initially clean Cu(111) with 6.1 H atoms added per nm², recoil ejection of CuH from the surface, whole CuH group kicked away from the surface along its normal, ligands shared with neighbours included, 9 Cu-Cu, 1 Cu-H and 2 H-Cu surface bonds, Cu 0.94 Å below the topmost atom, 0.66 nm² slab cell at 0 K, single trajectory, 5.365 eV recoil
functional: r2SCAN molecular dynamics
change in potential energy ΔU at t = 134.82 fs: 4.84 eV
change in potential energy ΔU at t = 178.82 fs: 4.98 eV